DFT results

Crystal, Space group, Method, Remark, Volume [Å³/atom]
CaLuSeTe, R3m, DFT-r2SCAN, -, 26
HfTi2Se6, P-31m, r²SCAN+rVV10, -, 23
Ge₂S₂TeZn, P3m1, DFT-r2SCAN, doubtful: it relaxed to a cell whose proportions differ from the given one's by over 8%, 26
Al₃BN₂P₂, Pm, DFT-PBEsol, -, 13